protonolysis reaction SiH2I2(g) + HI(g) → SiHI3(g) + H2(g) by r²SCAN-D4//ωB97X-D3(BJ) (remark: the same calculation in ωB97M-V missed its lab check on activation energies) => activation enthalpy at 298 K (from separated reactants, singlet path) 136.5 kJ/mol
gas-phase reaction PMe3 + H2O → PMe2(OH) + CH4 by r²SCAN-D4//PBE0-D3(BJ) (remark: not checked against measurements; the barrier from the reactants' complex may be much higher) => activation enthalpy at 298 K (one step, from separated reactants) 275.1 kJ/mol
gas-phase reaction B(NEtMe)3 + HF → BF(NEtMe)2 + HNEtMe by ωB97M-V//PBE0-D3(BJ) (remark: not checked against measurements; the barrier from the reactants' complex may be much higher) => activation enthalpy at 298 K (one step, from separated reactants) 40.1 kJ/mol, Gibbs energy of activation at 298 K and 1 bar (one step, from separated reactants) 84 kJ/mol, Gibbs energy of activation at 500 K and 1 bar (one step, from separated reactants) 114 kJ/mol, Gibbs energy of activation at 700 K and 1 bar (one step, from separated reactants) 144 kJ/mol
gas-phase reaction Al(Me-amd)I2 → Al(CH3)I2 + CH3NCNCH3, Me-amd: N,N'-dimethylacetamidinate by rev-vdW-DF2//PBE0-D3(BJ) (remark: the same calculation in ωB97M-V missed its lab check on main-group barriers; the saddle lies below the separated products; a bond opens before this saddle, over an unknown barrier) => activation enthalpy at 298 K (one step) 229.5 kJ/mol
gas-phase addition of NH3 to RuO4 to form RuO2(NH2O)(OH) by CCSD(T)//ωB97X-D3(BJ) (remark: not checked against measurements; a large T1 diagnostic; part of the path wasn't followed, so the barrier may be higher; its basis overbinds saddles with such heavy atoms, so the barrier is probably too low) => activation enthalpy at 298 K (from separated reactants, singlet path) 97.2 kJ/mol
gas-phase reaction Rh(allyl)(chd) + H2 → RhH(chd) + propene, chd: 1,3-cyclohexadiene by ωB97M-V//PBE0-D3(BJ) (remark: not checked against measurements; a lower saddle may have been missed; oxidative addition wasn't searched) => activation enthalpy at 298 K (one step, from separated reactants) 179.1 kJ/mol, Gibbs energy of activation at 298 K and 1 bar (one step, from separated reactants) 213 kJ/mol, Gibbs energy of activation at 500 K and 1 bar (one step, from separated reactants) 236 kJ/mol, Gibbs energy of activation at 700 K and 1 bar (one step, from separated reactants) 261 kJ/mol
gas-phase reaction MoH2Cp2 + Si(NH2)3 → MoHCp2 + SiH(NH2)3, second reactant: a molecular model of a K centre, which is a threefold Si with an unpaired electron; surface modeled: silicon nitride by PBE0-D3(BJ)//ωB97X-D3(BJ) (remark: not checked against measurements) => activation enthalpy at 298 K (from separated reactants, doublet path) -44.5 kJ/mol
gas-phase protolysis Ru(EtCp)2 + HCOOH → Ru(EtCp)(HCOO) + EtCpH, EtCpH: 1-ethylcyclopentadiene by PBE0-D3(BJ)//ωB97X-D3(BJ) (remark: the same calculation in ωB97M-V missed its lab check on activation energies; the saddle lies below the separated products) => activation enthalpy at 298 K (from separated reactants, singlet path) 170.5 kJ/mol